Calculated properties

AlGaInN3 (P3m1, no. 156); DFT-PBEsol; conduction-band effective mass: 0.13 m₀
TiPbO2Te (P4mm, no. 99); WC; conduction-band effective mass: 0.58 m₀
CdPbBr4, 2D slab, in-plane ε_xx = ε_yy = +0.5%; DFT-PBEsol; conduction-band effective mass: 0.54 m₀
YAlO3 (P3m1); r2SCAN+rVV10; conduction-band effective mass: 0.41 m₀